Task: estimate the r²SCAN+rVV10 on rescaled PBEsol geometries result for the step edge parallel to [12̄10] (vicinal tilt toward (101̄0)) between (101̄1) terraces of hexagonal Co (cobalt metal) in P6₃/mmc ((202̄1) vicinal slab, no reconstruction, step height 1 layer, terrace width 8.0 Å, short first interlayer spacing on the terrace, lowest-energy step-edge termination (PBEsol), minimum coordination number 8 at Co) (remark: this method missed its lab check; depends on the convention for the terraces' area, here their perpendicular projection).
Answer: step formation energy per period 99 meV and step formation energy per length 40.0 meV/Å